formula  symmetry  case  functional  remark  change in the relaxed work of separation per W atom (its segregation energy from the crystal to the new surface, negative if it embrittles) [eV]  relative change in the relaxed work of separation (from the pure crystal's) [%]  relaxed work of separation (both faces together) [J/m²]
cobalt disilicide  Fm-3m  (111) cleavage through a layer of substitutional W on Co sites, fluorite-type structure, 2.05 W per nm² or 1 per 4 primitive cells of the plane, neutral cell, cut between atomic planes 1.53 Å apart, with Si outermost on both sides  r2SCAN+rVV10 on r2SCAN geometries  not checked against measurements  -0.89  -7.6  3.55